Within r2SCAN+rVV10, the band of the bend of GeH bonded to three Si (4 modes per cell) at the reacting site before the step H* + H* → H2(g) (at neighbouring atoms of two dimers in one row (Ge-H and Ge-H)) on (001)-oriented silicon (2×1 surface, bare apart from the active site) (in-plane cell area of 2.4 nm²) (remark: not checked against measurements) is found to have an IR intensity per cell with the field normal to the surface of 0.0 km/mol.

a 2-atom Fe cluster on TiN(111) terminated by a complete O layer at the positions of the next N layer (non-reacted adsorption configuration) was studied in r2SCAN+rVV10 (remark: this method missed its lab check; an idealized termination), where its energy of the heaped or upright form relative to the flat-lying form equals 0.63 eV.

A Pt-on-Zn substitution in zincite (zinc monoxide) (charge -1, spin 1/2, about Cs symmetry, nucleus: Pt with 3 O at 2.04 to 2.29 Å and 2 Zn at 2.67 to 2.68 Å, part of the defect and with the most spin) was studied in r2SCAN on HSE06 geometries, where its local spin population from Voronoi analysis equals 0.571 electrons.

the reactant-side complex (gas-phase ligand exchange, BBr(CH3)2 + Al(CH3)3 → B(CH3)3 + Al(CH3)2Br) (spin-zero state) was studied in ωB97X-D3(BJ), where its S − ΣS(free reactants) at 298 K, 1 bar equals -159.1 J/(mol K) and its net Hirshfeld charge on the first reactant moiety equals 0.22 e.